Simulation summary

At the r2SCAN level, Cu5Ag4 (I4/mmm) shows a bare plasma frequency ωpl of 8.45 eV, an rms electron group velocity at EF of 11.6 ×10⁵ m/s, a ρ0λ product of 8.26 ×10⁻¹⁶ Ω m², a lowest plasma frequency ωp of 8.39 eV, a ħω_p (max) of 8.48 eV and a ρλ product along the best axis of 7.87 ×10⁻¹⁶ Ω m².